Within HSE06 on r2SCAN+rVV10 geometries, P42/nmc tetragonal HfO₂, Y on 6.25% of cation sites, compensating O vacancies on 1.56% of O sites (εxx = εyy = 0% referred to the polar phase's (111) plane, this phase's own lowest-energy orientation, one SQS realization, Hf₃₀Y₂O₆₃) (remark: not checked against measurements) is found to have an E_HOMO − E_HOMO(polar Pca2_1 film), anion-aligned of -0.05 eV and a conduction band minimum relative to that of the polar Pca21 film (aligned at the anions) of 1.11 eV.

Within HSE06 (partly with r2SCAN force constants) + T-matrix and Boltzmann transport, B incorporated on the O sublattice (B_O) in OZn (charge state +3, off-site B (interstitial–vacancy-like), free-carrier scattering neglected, defect concentration 1×10²⁰ cm⁻³) (remark: the same calculation in r2SCAN missed its lab check on dopants that give free carriers; the defect's scattering is probably a little low; from a small supercell, whose images affect the defect strongly; the longest shear waves are probably too slow; the force constants are rough) is found to have an average inverse relaxation time for phonon-defect scattering at 0.5 THz (force-constant change ΔK only) of 0.36 ns⁻¹ and an average inverse relaxation time for phonon-defect scattering at 1 THz (force-constant change ΔK only) of 6.2 ns⁻¹.

Within ωB97M-V/SMD//B3LYP-D4, H₃PO₄-mediated Zn–Te bond scission in the ZnTe model cluster Zn(OH)(H₂O)₂-TeH in water (explicit solvation by 3 further H2O, 1 mol dm⁻³ etchant, mechanism in which the metal first coordinates the new ligand) (remark: this method missed its lab check; the metal has fewer neighbors than in many solids, so may react far more easily than its film; the metal may hold too few waters; ωB97M-V's barriers on metals are below measured ones) is found to have a gas-phase electronic energy component of the Gibbs free energy of activation at 25 °C of 44.6 kJ/mol, a continuum solvation contribution to ΔG‡ at 25 °C of 1.5 kJ/mol, a zero-point correction to the Gibbs free energy barrier at 25 °C of -3.9 kJ/mol, a thermal contribution to the activation enthalpy (excluding zero-point energy) at 25 °C of -1.0 kJ/mol and an entropy term (-TΔS) of the free energy barrier at 25 °C of 3.7 kJ/mol.

Within r2SCAN on HSE06 geometries, a S–vacancy defect pair (S_Ge–Va_Ge) in Ge (at the measured lattice, charge -1, spin 1/2, about Cs symmetry, nucleus: S with 3 Ge at 2.41 Å, part of the defect, 3.84 Å from the atom with the most spin) (remark: probably depends on the cell's size; sensitive to the k-mesh) is found to have a ³³S NQCC of 24.0 MHz and a Voronoi atomic spin population ρ of 0.006 electrons.

The band of the twist of NH2 bonded to two Si (mixed with the Mo-N stretch of N bonded to Mo and Si; Si-N stretch of N bonded to Mo and Si; one mode per cell) at the reacting site after the step N-MoF5* + N2H4 → N-MoF4(NHNH2)* + HF (earlier: MoF6 binds at N-H and loses F as HF; one surface proton had also moved) on β-Si3N4(0001) with 6.0 NH2 and 6.0 NH per nm² (1.5 nm² cell) was studied in PBEsol (remark: such values missed their lab check in r2SCAN+rVV10; the product may have lower forms), where its harmonic frequency ω equals 1117 cm^-1.

Within ωB97X-D3(BJ), the gas-phase formation of HfF₂I₂ and HI from HfFI₃ and HF by protonolysis is found to have a Hf-F bond length in the first product (bond formed by the reaction) of 1.89 Å, a Mayer bond order of the new Hf-F bond in the first product of 1.05, a Hirshfeld partial charge on the Hf atom of the first product of 0.72 e, a newly formed H–I bond distance in product 2 of 1.61 Å and a Mayer bond index for the H-I bond formed in the second product of 0.99.

O vacancy with added N near the amorphous HfO₂/amorphous SiO₂ interface (in the amorphous HfO₂, 2.0 Å away from interface 1) was studied in HSE06 (remark: one site in one model; the defect moves or rebonds away from this site; a lower structure may be missing; not checked against measurements), where its reaction energy of passivation with N₂ as the atomic reservoir, EF at midgap of amorphous HfO₂ (negative if exothermic) equals -0.20 eV and its passivation reaction energy with NH₃ as source and 3/2 H₂ as by-product, EF at mid-gap of amorphous HfO₂ (negative if exothermic) equals 0.92 eV.

Adsorbed atomic O on pristine Cu(100) (coverage = 0.99/nm2) was studied in r2SCAN on r2SCAN+rVV10 geometries, where its work function with the adsorbate present equals 4.68 eV.

Within PBEsol on r2SCAN geometries, the aluminum recoil atom in AlAs (space group F4̄3m, no. 216) (struck atom bonded to 4 As, 11.9 eV transferred, single event, 144 atoms per cell, 0 K, initial momentum ~3° off [110] and 38° off the direction to a bonded atom, Al lying 4.0 Å downrange at a lateral offset of 0.2 Å) (remark: not checked against measurements) is found to have a trajectory's peak potential energy above that of the defect-free crystal of 8.98 eV.

Within r2SCAN with semicore states, an O atom (bonded to 1 In, 1 Ga and 1 Zn at 1.79 to 2.20 Å) in In-Ga-Zn oxide (amorphous, 5:1:3 metal atomic ratio) (pristine structure from quench run 5) (remark: such values missed their lab check; a learned potential made the glass) is found to have a ¹⁷O QCC (C_Q) of -5.00 MHz.

Within HSE06, a regular arsenic-arsenic bond near the interface of Al₂O₃ with the arsenic-terminated (001) face of GaAs (1.0 Å into the GaAs from interface 1, the upper As-terminated (001) face of GaAs against Al2O3, at a site bonded to 1 As + 2 Ga) (remark: one site in one model; this method missed its lab check) is found to have a one third of the trace of the 75As hyperfine tensor A, atom with the most spin, charge state -1 of 115.6 MHz.

Hf on Si's site next to Hf on Si's site in alpha-quartz SiO2 (space group P3221) (charge -1, spin 1/2, about C1 symmetry, nucleus: O with 1 Si at 1.59 Å and 1 Hf at 1.95 Å, 1.95 Å from the atom with the most spin) was studied in HSE06, where its ¹⁷O HFC principal value Aii (lowest in magnitude) equals -15.8 MHz, its intermediate-magnitude principal value of the ¹⁷O hyperfine tensor equals -16.1 MHz, its ¹⁷O principal hyperfine coupling constant (largest in magnitude) equals -21.5 MHz and its core contribution to the ¹⁷O Fermi contact term equals 0.83 MHz.